Simulation summary

Ge(100)-(2×1):H,OH with one of each on every dimer and all OH along the same edge of the row, N atom (in C6H18N3Ti; bonded to 2 C and Ti; accepting an H bond from O; one of 3 alike) of the adsorbed product of the step O-H* + Ti(NMe2)4 → O-Ti(NMe2)3* + HNMe2, coverage 0.78 per nm² by HSE06 ΔSCF on r²SCAN+rVV10 geometries (remark: its lab check passed, but had no case like this; the product may have lower forms) => E<sub>B</sub>(N 1s) (adsorbate-free surface E<sub>vac</sub> = 0, calibrated to one experimental line) 402.52 eV
AlN(10-10), with one NH2 on each top Al and one H on each top N, surface N atom (bonded to 3 Al, and to Al of the adsorbate; 1.8 Å below the adsorbate-free surface's top heavy atom) beside the adsorbed product of the step N-AlMe(OiPr)* + N2H4 → N-Al(OiPr)(NHNH2)* + CH4 (earlier: AlMe2(OiPr) monomer binds at N-H and loses Me as CH4), coverage 1.08 per nm² by PBEsol ΔSCF on r²SCAN+rVV10 geometries (remark: its lab check passed, but had no case like this; the product may have lower forms) => E<sub>B</sub>(N 1s) (adsorbate-free surface E<sub>vac</sub> = 0, calibrated to one experimental line) 400.72 eV, N 1s binding energy shift relative to the substrate peak -0.22 eV